Computed values

Calculations on La2RuNi3 (space group #166) with r²SCAN yield a lattice parameter a of 5.151 Å and a c-axis lattice parameter of 13.12 Å.
With SCAN+rVV10, we obtain for the neutral Nb vacancy (V_Nb) (site 3 of 5) in ordered Ta0.125Nb0.875P (space group #38) (32-atom cell, from the pure elements) (remark: doubtful: it includes the strain energy of another functional's geometry) an E_form of 4.85 eV.